DFT results

r2SCAN+rVV10 run on lead metavanadate (space group #12) finished: mean Li half-cell voltage on discharge to 0.05 V = 1.06 V, gravimetric Li capacity (0.05 V lower cut-off) = 1042 mAh/g, volume expansion on discharge to 0.05 V vs. Li metal = 111 %
rev-vdW-DF2 run on tetragonal bismuth chloride oxide (space group #129) finished: calculated density = 7.64 g/cm^3, formation energy ΔE_cp relative to the most competing phases = -140 meV/atom; vs experimental value: density 7.72 g/cm³ (bismoclite)
r2SCAN+rVV10 run on LiCa3CCl3 (space group Pm-3m) finished: calculated electronic band gap = 0.11 eV
r2SCAN meta-GGA run on BrGaSe (space group #31) finished: ε_elec from r2SCAN = 4.90